DD-PBE0 on HSE06 geometries gives Ca on Al's site next to Zn on Al's site in wurtzite AlN in P63mc (charge -1, spin 1/2, about Cs symmetry, nucleus: Al with 4 N at 1.86 to 1.89 Å, 1.86 Å from the atom with the most spin, mean of 2 alike) (remark: the isotropic part lacks core polarization) an isotropic component of the aluminum-27 hyperfine interaction of -28.0 MHz and an axial part b of the aluminum-27 hyperfine interaction (A∥ = A_iso + 2b) of 0.85 MHz.